Calculated properties

DD-r2SCANH run on In5GaAl2O12 (P1), +1% biaxial strain in the (100) plane finished: calculated smallest direct gap = 4.684 eV